DFT results

With HSEsol, we obtain for Pb5CdTe6 (C2/m) (+4.5% uniaxial strain along [010], other dimensions held) a calculated direct gap Eg,dir of 1.343 eV.
Calculations on HTaO3 (#148) with DFT (LDA) (remark: doubtful: it includes the strain energy of another functional's geometry) yield an E_form of -2.13 eV per atom.
With DFT-PBEsol, we obtain for MgCo3O4 (#156) (remark: not the ground state) a mass density of 4.892 g/cm3, a mean distance to the closest neighbouring atom of 1.929 Å, an a of 3.176 Å, a cell length c of 10.30 Å and an avg. NN distance at the Co site (4 neighbors) of 1.939 Å.
Calculations on CaMnBi2 (#119) with DFT-PBEsol yield an E_form of -0.28 eV per atom.
Calculations on HfTi2VS8 (P2) with AM05 yield a net spin moment of 0.08 μB per atom.
Calculations on niobium mononitride (#186) with optB88-vdW yield a calculated band gap of 0.00 eV. As measured, NbN (δ, cubic, Fm-3m) has a band gap of 0 eV (a metal, no gap).
Calculations on AlB2N2P (P3m1) with MACE-MPA-0 (machine-learned potential) yield a bulk modulus B of 195 GPa.
With DFT-PBEsol, we obtain for RuIrNi (#107) (remark: doubtful) a cell length c of 10.76 Å.
With DFT-PBE, we obtain for Cs2Au2I3Cl3 (Fmm2) (+1.2% uniaxial strain along [001]) a V/N of 39.5 Å^3/atom.
With DFT (r2SCAN), we obtain for TaNbSi2 (R-3m) a D(E) averaged from about 0.2 eV below to about 0.2 eV above EF of 0.574 states/eV per atom and an average Fermi velocity of 5.261 10⁵ m/s.
With DFT-PBE, we obtain for CoPtPdMn (Pmmm) (remark: not the ground state) a calculated band gap of 0.00 eV.
With PET-OMat-S (machine-learned potential), we obtain for YNbFe4 (#216) a bulk modulus B of 117 GPa.
Calculations on PbGa (#119) with DFT-PBE yield a mass density of 8.612 g/cm3, a mean distance to the closest neighbouring atom of 2.985 Å, an a of 5.747 Å, a cell length c of 3.233 Å and an avg. NN distance at the Ga site (6 neighbors) of 3.068 Å.
With HSE06@PBE, we obtain for Ga3PAs2 (#156) a calculated direct gap Eg,dir of 1.762 eV.
Calculations on Mn2ZrWO8 (#38) with LDA+U yield a largest atomic spin magnetic moment of 3.822 μ_B.
Calculations on BaSnP2O8 (#164) with DFT-PBE (remark: doubtful: it includes the strain energy of another functional's geometry) yield an E_form of -2.30 eV per atom.